Computed values

With r²SCAN, we obtain for a Ge dangling bond (backed by two Si and one Ge) with N in place of the Ge near the interface of SiO2 on relaxed Si0.5Ge0.5(001) (1.4 Å into the Si0.5Ge0.5 from interface 1) (remark: one site in one model; one charge is only metastable; includes a wider rearrangement of the stack; the same calculation in HSE06 missed its lab check) a +2/+1 trap level above the Si0.5Ge0.5 valence band edge of -0.47 eV, a +2/0 trap level above the Si0.5Ge0.5 valence band edge of -0.94 eV and a +1/0 trap level above the Si0.5Ge0.5 valence band edge of -1.41 eV.